Simulation summary

When tetragonal NbV5Mo2 intermetallic (I4/mmm) is calculated with r2SCAN meta-GGA, the reflectivity (450 nm) is 54 %, the reflectivity (550 nm) is 58 %, the reflectivity (633 nm) is 59 % and the reflectivity (650 nm) is 59 %.